Computed values

Compound  Space group  Case  Functional  Result
monoclinic GaAl₇N₈  #8  Ce atom occupying an Al lattice site, ordered compound, not a random alloy, Wyckoff site 4b, 4 × N at d_avg = 1.89 Å  HSE06 hybrid DFT  distance between Ce and its nearest neighbor N in the +1 charge state 2.14 Å; Ce displacement from the ideal lattice site, charge state +1 0.06 Å; distance between Ce and its nearest neighbor N in the 0 charge state 2.23 Å; Ce displacement from the ideal lattice site, charge state 0 0.02 Å
monoclinic ScAl₇N₈  #8  Ce atom occupying an Al lattice site, ordered-alloy cell, site 2a, N coordination number 4, mean interatomic distance to these N atoms 1.91 Å  HSE06 hybrid DFT  distance between Ce and its nearest neighbor N in the +1 charge state 2.13 Å; Ce displacement from the ideal lattice site, charge state +1 0.05 Å; distance between Ce and its nearest neighbor N in the 0 charge state 2.22 Å; Ce displacement from the ideal lattice site, charge state 0 0.02 Å; distance between Ce and its nearest neighbor N in the -1 charge state 2.28 Å; Ce displacement from the ideal lattice site, charge state -1 0.15 Å